Formula; Space group; Theory; Result
Sr8Mg2Ga; C2/m; DFT-r2SCAN; "electric field gradient (EFG) Vzz at magnesium nuclei 0.43 ×10²¹ V/m²; magnesium electric field gradient (EFG) asymmetry parameter 0.47; unsigned quadrupole coupling constant (QCC) of Mg 2.07 MHz; position of the highest-frequency peak in the magnesium NQR spectrum 0.596 MHz; electric field gradient (EFG) Vzz at gallium nuclei 2.33 ×10²¹ V/m²; gallium electric field gradient (EFG) asymmetry parameter 0.19"
Li1 O6 Os1 Pb2; I4/m; DFT-r2SCAN; "electric field gradient (EFG) Vzz at osmium nuclei -4.76 ×10²¹ V/m²; osmium electric field gradient (EFG) asymmetry parameter 0.00; unsigned quadrupole coupling constant (QCC) of Os 99.0 MHz; position of the highest-frequency peak in the osmium NQR spectrum 49.5 MHz"
Ca2PtIn3; P63/mmc; DFT-r2SCAN; "electric field gradient (EFG) Vzz at platinum nuclei -0.33 ×10²¹ V/m²; platinum electric field gradient (EFG) asymmetry parameter 0.00"
Au1 Ga7 Sr2; P4mm; DFT-r2SCAN; "electric field gradient (EFG) Vzz at gold nuclei -13.7 ×10²¹ V/m²; gold electric field gradient (EFG) asymmetry parameter 0.00; unsigned quadrupole coupling constant (QCC) of Au 182 MHz; position of the highest-frequency peak in the gold NQR spectrum 90.9 MHz"
Hf1 Mg5 Pt6; Cmmm; DFT-r2SCAN; "electric field gradient (EFG) Vzz at hafnium nuclei -11.0 ×10²¹ V/m²; hafnium electric field gradient (EFG) asymmetry parameter 0.64; unsigned quadrupole coupling constant (QCC) of Hf 895 MHz; position of the highest-frequency peak in the hafnium NQR spectrum 183 MHz"
BaMg2Ir2; I4/mmm; DFT-r2SCAN; "electric field gradient (EFG) Vzz at iridium nuclei 8.21 ×10²¹ V/m²; iridium electric field gradient (EFG) asymmetry parameter 0.00; unsigned quadrupole coupling constant (QCC) of Ir 162 MHz; position of the highest-frequency peak in the iridium NQR spectrum 81.0 MHz"
Au4 Bi1 Y1; P6/mmm; DFT-r2SCAN; "electric field gradient (EFG) Vzz at gold nuclei 11.9 ×10²¹ V/m²; gold electric field gradient (EFG) asymmetry parameter 0.00; unsigned quadrupole coupling constant (QCC) of Au 157 MHz; position of the highest-frequency peak in the gold NQR spectrum 78.4 MHz"
Ba1 Pd1 Pt2; R3̄m; DFT-r2SCAN; "electric field gradient (EFG) Vzz at platinum nuclei -22.7 ×10²¹ V/m²; platinum electric field gradient (EFG) asymmetry parameter 0.52"